Computed values

formula & space group & system & method & remark & result \\
\hline
the gas-phase dissociative ionization e⁻ + Zr(NMe2)(OH)2 → Zr(NMe2)(OH) + OH⁺ + 2 e⁻ & - & - & r²SCAN-D4//ωB97X-D3(BJ) & not checked against measurements; a ground state's spin is unsure & reaction threshold energy from thermochemistry at 0 K 18.66 eV \\
H at a subsurface interstitial site of the Al/Sc-terminated Al$_3$Sc(111) surface & - & weakest-bound H at 10.3 atoms/nm² (9/cell), most stable subsurface site at depth ≤ 2.15 Å, others still adsorbed & rev-vdW-DF2 & - & height of the hydrogen atom over the uppermost atoms of the pristine surface -0.74 Å; shortest H–Sc distance 1.87 Å; shortest H–Al distance 1.88 Å; interatomic distance between H and the closest other H 2.13 Å; distance d_H–H to the nearest neighbouring H of the overlayer 2.13 Å; AIM atomic charge q_H -0.93 e \\
RuTi & Pm$\bar{3}$m, No. 221 & vacancy-mediated migration of Al, substitutional on the Ti site, paired with V_Ti & RPBE on r²SCAN geometries & not checked against measurements; an upper bound; activation energies built on it missed their lab check & migration energy for three-dimensional diffusion 2.50 eV; maximum saddle-point energy of the dopant-moving jumps, with the lowest dopant–vacancy pair as zero 2.13 eV \\
amorphous Si3N4 with 4.3 NH2 and 4.3 NH per nm² & - & reaction N-H* + Ru(EtCp)(dmpd) → N-Ru(dmpd)* + EtCpH (Ru(EtCp)(dmpd) = (2,4-dimethylpentadienyl)(ethylcyclopentadienyl)ruthenium) at a full inhibitor layer of acetic acid (bound by AcOH + NH2* → C2H3O2* + NH3; 4.3 per nm²), 1.16 nm² cell & optB88-vdW//r²SCAN+rVV10 & not checked against measurements; a spectator ligand has slipped on or left its metal; its edge-sharing tetrahedra may be unusually reactive; one patch of a glass that a learned potential made; the slab has a lower form & ΔE$_{TS}$ (vs. separated reactants) 2.18 eV; activation energy E$_a$ referenced to the adsorbed state 3.38 eV; shift of the transition-state energy by the inhibitor, inhibited less uninhibited surface, each at its best site 1.35 eV; energy change of reaction from isolated reactants to adsorbed products 2.05 eV \\
Al/Ni-terminated NiAl(110) with adsorbed NiCl$_2$ & - & - & detailed balance with unit sticking on optB88-vdW//rev-vdW-DF2 & the same calculation in rev-vdW-DF2 missed its lab check on binding energies & log10(k$_d$/s⁻¹) for desorption at 200 °C -15.6; log10(k$_d$/s⁻¹) for desorption at 300 °C -10.0; log10(k$_d$/s⁻¹) for desorption at 400 °C -6.1 \\
isolated slab with 6 metal-atom layers built from bulk P21/c HfO$_2$ in the (001) orientation & - & 2×1 cell, bare, doped with 1 Ti for Hf per 53 Å² cell, dopants in the second cation layer & one-shot HSE06 on r²SCAN+rVV10 orbitals and geometries & not checked against measurements; the k-mesh can miss a band edge & depth of the valence band maximum below the vacuum level of the face near the dopants 8.16 eV; ionization energy I of the face farther from the dopants 8.17 eV; electron affinity of the surface near the dopants 3.21 eV; EA (far face) 3.21 eV; calculated band gap (counting any surface states) 4.96 eV \\
CCN adsorbed on Si-terminated IrSi(011) (axes b < a < c) & - & - & RPBE//rev-vdW-DF2 & the same calculation in rev-vdW-DF2 missed its lab check & ΔE$_f$ (vs. CH$_4$(g), NH$_3$(g), H$_2$(g)) 5.36 eV \\
aqueous [MoO(O2)2(H2O)2] & - & distorted pentagonal bipyramidal, singlet, ligand bound by 4 O; ligand, in any protonation state: peroxide & B3LYP-D4/C-PCM with no outer waters & - & shortest bond length d(Mo–O) between the Mo centre and the ligand 1.927 Å; longest bond length from Mo to the ligand's O 1.949 Å; Mo–oxo bond length 1.677 Å; minimum Mo–O(H2O) bond distance 2.167 Å; Mo–H2O bond length (max) 2.385 Å \\